formula, symmetry, system, theory, energy relative to the unstrained cell [meV/atom], "mean in-plane stress, positive in tension [GPa]"
NiCoMo2P2, P-62m, -0.5% isotropic strain within the (0001) plane, MACE-MPA-0 (machine-learned potential), 0.624, -1.693
HfZrO4, Pmmn, "+1.5% biaxial strain in the (001) plane, other dimensions held", PET-OMAD-S (machine-learned potential), 8.739, 8.303